Computed values

* amorphous Si3N4, surface groups: 4.3 NH2/nm² + 4.3 NH/nm², reaction [C2H3O2]* + Hf(MeCp)2Me2 → Me* + [C2H3O2]Hf(MeCp)2Me (Hf(MeCp)2Me2 = dimethylbis(methylcyclopentadienyl)hafnium) at a full inhibitor layer of acetic acid (bound by AcOH + NH2* → C2H3O2* + NH3; 4.3 per nm²), less one molecule per cell,, lateral cell area 1.16 nm², under 10 Pa of gas: transition-state theory on rev-vdW-DF2//r2SCAN+rVV10 (remark: not checked against measurements; crowded by its periodic images; from a constrained structure, not a true saddle; its edge-sharing tetrahedra may be unusually reactive; one patch of a glass that a learned potential made; the slab has a lower form; with estimated vibrations) Arrhenius activation energy of the reaction from the adsorbed state (250 °C) 1.71 eV, log10 of the rate constant of the reaction from the adsorbed state in s⁻¹ (250 °C) -4.5
* a-SiO2 with a surface OH coverage of 4.1 per nm², reaction C6H4N3* + H2O → benzotriazole + OH* at a full inhibitor layer of benzotriazole (bound by benzotriazole + OH* → C6H4N3* + H2O; 2.1 per nm²), lateral cell area 1.45 nm², under 10 Pa of gas: transition-state theory on optB88-vdW//r2SCAN+rVV10 (remark: r2SCAN+rVV10 missed its lab check on layers' densities and losses; a higher saddle may lie on the way; one patch of a glass that a learned potential made; the slab has a lower form) Arrhenius activation energy of the reaction from the adsorbed state (250 °C) 0.64 eV, log10 of the rate constant of the reaction from the adsorbed state in s⁻¹ (250 °C) 6.5, log10 of the reverse rate constant in s⁻¹ (250 °C) 2.7, log10 of the reaction probability per collision (250 °C) -4.5
* clean (100)-oriented TiN surface, reaction Si(nPr)Cl3 → SiC3H7Cl2* + Cl* (Si(nPr)Cl3 = trichloro(propyl)silane), lateral cell area 1.16 nm², under 10 Pa of gas: transition-state theory on r2SCAN+rVV10 (remark: this method missed its lab check on sticking probabilities; its electronic state is in doubt; with estimated vibrations) Arrhenius activation energy of the reaction from the adsorbed state (250 °C) 1.36 eV, log10 of the prefactor of the reaction from the adsorbed state in s⁻¹ (250 °C) 13.0, log10 of the rate constant of the reaction from the adsorbed state in s⁻¹ (250 °C) -0.1, log10 of the reverse rate constant in s⁻¹ (250 °C) -7.4, log10 of the reaction probability per collision (250 °C) -1.4
* bare Ru(0001), reaction AlCl3 → AlCl2* + Cl* at a full inhibitor layer of aniline (bound by aniline → C6H6N* + ½ H2; 1.9 per nm²), 1.57 nm² cell, gas at 10 Pa: transition-state theory on optB88-vdW//r2SCAN+rVV10 (remark: not checked against measurements; an unconfirmed saddle; with estimated vibrations) Arrhenius activation energy of the reaction from the adsorbed state (250 °C) 0.20 eV, log10 of the rate constant of the reaction from the adsorbed state in s⁻¹ (250 °C) 11.2, log10 of the reverse rate constant in s⁻¹ (250 °C) 2.7, log10 of the reaction probability per collision (250 °C) 0.0
* bare W(110), reaction [C7H5O]* + MoCl5 → Cl* + [C7H5O]MoCl4* at a full inhibitor layer of benzaldehyde (bound by benzaldehyde → C7H5O* + ½ H2; 2.0 per nm²), 1.48 nm² cell, gas at 10 Pa: transition-state theory on rev-vdW-DF2//r2SCAN+rVV10 (remark: not checked against measurements; with estimated vibrations) Arrhenius activation energy of the reaction from the adsorbed state (400 °C) 1.05 eV, log10 of the rate constant of the reaction from the adsorbed state in s⁻¹ (400 °C) 5.3, log10 of the reverse rate constant in s⁻¹ (400 °C) 3.8, log10 of the forward rate per site in s⁻¹, ignoring the reverse reaction (400 °C) 3.4
* a-HfO2 with a surface OH coverage of 6.7 per nm², reaction O-H* + Hf(MeCp)2Me(OMe) → O-Hf(MeCp)2Me* + MeOH (Hf(MeCp)2Me(OMe) = methoxo(methyl)bis(methylcyclopentadienyl)hafnium), lateral cell area 1.19 nm², under 10 Pa of gas: transition-state theory on HSE06-D3(BJ)//r2SCAN+rVV10 (remark: r2SCAN+rVV10 missed its lab check on sticking probabilities; a lower path may exist; one patch of a glass that a learned potential made) Arrhenius activation energy of the reaction from the adsorbed state (250 °C) 1.03 eV, log10 of the rate constant of the reaction from the adsorbed state in s⁻¹ (250 °C) 1.5, log10 of the reverse rate constant in s⁻¹ (250 °C) 9.9, log10 of the reaction probability per collision (250 °C) -1.0
* amorphous Al2O3 with 7.2 OH per nm², reaction O-[C2H6ClSi]* + MoO2Cl2 → O-MoOCl2(O[C2H6ClSi])* at a full inhibitor layer of dichlorodimethylsilane (bound by SiMe2Cl2 + H* → SiC2H6Cl* + HCl; 3.6 per nm²), less one molecule per cell,, 1.11 nm² cell, gas at 10 Pa: transition-state theory on ωB97M-V//r2SCAN+rVV10 (remark: not checked against measurements; one patch of a glass that a learned potential made; the slab has a lower form; with estimated vibrations) Arrhenius activation energy of the reaction from the adsorbed state (400 °C) 0.88 eV, log10 of the rate constant of the reaction from the adsorbed state in s⁻¹ (400 °C) 4.8, log10 of the reverse rate constant in s⁻¹ (400 °C) 2.8, log10 of the forward rate per site in s⁻¹, ignoring the reverse reaction (400 °C) -3.4